When ordered Cd0.75Hg0.25Se0.75S0.25 [Amm2, No. 38] is calculated with DFT-PBEsol, the K0 is 54 GPa.
We ran rVV10 on ordered In0.5Ga0.5Se0.5Te0.5 [P63mc, No. 186] and found that its K0 is 27 GPa.
When CuAl2-type NiTa2 is calculated with DFT (r2SCAN), the K0 is 231 GPa.
When ordered Sr3Al0.5Ga0.5O [Fm-3m, No. 225] is calculated with BLYP, the K0 is 37 GPa.
When Ge6Ni6Y [P6/mmm, No. 191] is calculated with PET-OMat-S (machine-learned potential), the K0 is 130 GPa.
We ran DFT-PBEsol on BFe2Rh6 [Fm-3m, No. 225] and found that its K0 is 247 GPa.
We ran DFT-PBEsol on Pt3PdNi2Si6 [Pmm2] and found that its K0 is 190 GPa.
We ran MACE-MPA-0 (machine-learned potential) on Cu5Ni2Pt7W2 [I-42m, No. 121] and found that its K0 is 224 GPa.
When InSr2Zn6 [P-3m1, No. 164] is calculated with SevenNet-l3i5 (machine-learned potential), the K0 is 40 GPa.
We ran DFT (r2SCAN) on Co2Ni8PdPt [C2/m, No. 12] and found that its K0 is 208 GPa.
We ran SevenNet-l3i5 (machine-learned potential) on Al2Te3 [R-3, No. 148] and found that its K0 is 35 GPa.
We ran SevenNet-l3i5 (machine-learned potential) on Ba4LaO5 [I4, No. 79] and found that its K0 is 56 GPa.
When AlBGaInP4 [Pm, No. 6] is calculated with hybrid DFT (HSE06), the K0 is 83 GPa.
We ran hybrid DFT (HSE06) on Ni2PdSi2 [P4/mbm, No. 127] and found that its K0 is 202 GPa.
When MgPd3Sc2 [P4/mmm, No. 123] is calculated with DFT-PBEsol, the K0 is 115 GPa.
When TaWMoSi6 [I4mm] is calculated with PET-MAD-S 1.6 (machine-learned potential), the K0 is 184 GPa.